First-principles data

* missing N atom near the interface of a Si₃N₄ film on GaN(11̄00), 0.5 Å into the GaN from interface 2, at a site bonded to 3 Ga + 1 Si: TASK (remark: one site in one model; shallow levels aren't counted; includes a wider rearrangement of the stack) equilibrium charge state with E_F = E_VBM of GaN 3 e, q(E_F = E_CBM), GaN -1 e